{"formula": "SrBaO2", "sg": "I41/amd", "xc": "HSE06 hybrid DFT", "computed direct gap E_g,dir [eV]": 3.824}
{"formula": "magnesium zinc telluride Mg2Zn5Te7", "sg": "R3m", "xc": "CAM-B3LYP", "computed direct gap E_g,dir [eV]": 4.742}
{"formula": "Li2H4O2BrI", "sg": "Pmm2", "case": "+1% uniaxial strain along [001]", "xc": "evGW@r2SCAN", "computed direct gap E_g,dir [eV]": 7.153}
{"formula": "ZrSrP2O8", "sg": "C2/m", "xc": "HISS", "computed direct gap E_g,dir [eV]": 6.860}
{"formula": "ordered PbSnSe0.5Te1.5", "sg": "R3m", "case": "-1% biaxial strain in the (0001) plane", "xc": "GGA-PBEsol", "remark": "doubtful: the gap is so narrow that the bands may be crossed or inverted", "computed direct gap E_g,dir [eV]": 0.136}
{"formula": "barium zinc oxide Ba4ZnO5", "sg": "I4", "xc": "DD-r2SCANH", "computed direct gap E_g,dir [eV]": 4.749}
{"formula": "CsNa2SbO4", "sg": "I-42m", "xc": "HSE06 hybrid DFT", "computed direct gap E_g,dir [eV]": 4.265}
{"formula": "ordered Cd0.6Hg0.4Se", "sg": "R3m", "case": "+1% biaxial strain in the (10-10) plane, other dimensions held", "xc": "CAM-B3LYP+SOC", "computed direct gap E_g,dir [eV]": 2.683}